| compound | symmetry | system | functional | remark | result |
|---|---|---|---|---|---|
| VGaO3 | P63/mmc | In_{Ga} center, 1/8 substitution | mTASK | - | total magnetic moment per cell 16 μB; largest on-site spin moment 2.036 μB |
| MgSnGe2O6 | R3 | Bi_{Ge} center (site 2 of 2), 1/8 substitution | DFT (LDA) | doubtful | total magnetic moment per cell 0.003 μB; largest on-site spin moment 0.000 μB |
| Ruddlesden-Popper Sr2TiO4 | - | Br_{O} center (next to 1 Ti), 1/20 substitution | WC | doubtful | total magnetic moment per cell 0.111 μB; largest on-site spin moment 0.022 μB |
| Al6C3N2 | R-3m | Mn_{Al} center (next to 1 C and 3 N), 1/24 substitution | DFT-r2SCAN | - | total magnetic moment per cell 4 μB; largest on-site spin moment 3.742 μB |
| rutile NiF2 | P42/mnm | In_{Ni} center, 1/8 substitution | r²SCAN+rVV10 | doubtful: the moment doesn't fit the electron count, so bands are partly filled on this k-mesh | total magnetic moment per cell 1.317 μB; largest on-site spin moment 1.715 μB |
| orthorhombic SrSnO3 | Pnma | Rb_{Sr} center, 1/8 substitution | DFT-PBEsol | doubtful | total magnetic moment per cell 0.175 μB; largest on-site spin moment 0.022 μB |
| infinite-layer LaNiO2 | - | Ce_{La} center, 1/8 substitution | DFT-r2SCAN | doubtful | total magnetic moment per cell 8.375 μB |
| Fe3GeTe2 | P63/mmc | neutral Fe vacancy (10-fold site), 36-atom cell | HSE06+D3(BJ) | - | total magnetic moment per cell 44.98 μB; largest on-site spin moment 3.146 μB |
| stannite-type CuMn2InSe4 | I-42m | V_{Mn}^{0} center, supercell size: 32 atoms | DFT-PBEsol | - | total magnetic moment per cell 3 μB; largest on-site spin moment 4.060 μB |
| hexagonal perovskite Ba5Ta4O15 | - | Cd_{Ta} center (3-fold site), 1/4 substitution | DFT-r2SCAN | - | total magnetic moment per cell 3 μB; largest on-site spin moment 0.952 μB |
| Sc3PdAg3O8 | C2/m | V_{Ag}^{0} center (site 2 of 2), supercell size: 30 atoms | HLE16 | - | total magnetic moment per cell 1 μB; largest on-site spin moment 0.129 μB |
| CaLa2ZrO6 | P21/c | F_{O} center (site 3 of 3), 1/24 substitution | DFT-r2SCAN | - | total magnetic moment per cell 1 μB; largest on-site spin moment 0.282 μB |
| MgSnC2O6 | R-3 | Ga_{C} center, 1/14 substitution | DFT-PBEsol | - | total magnetic moment per cell 1 μB; largest on-site spin moment 0.057 μB |
| CsCrTe2 | R3m | F_{i}^{0} center, supercell size: 28 atoms | DFT-r2SCAN | - | total magnetic moment per cell 20.02 μB; largest on-site spin moment 3.421 μB |
| cotunnite HfO2 | - | Na_{Hf} center, 1/8 substitution | PBEsol+SOC | - | total magnetic moment per cell 2.989 μB; largest on-site spin moment 0.507 μB; largest absolute orbital contribution to an atom's magnetic moment 0.009 μB |
| Sc3AlO6 | C2/m | V_{Sc}^{0} center (6-fold site), supercell size: 40 atoms | vdW-DF2 | - | total magnetic moment per cell 2.953 μB; largest on-site spin moment 0.508 μB |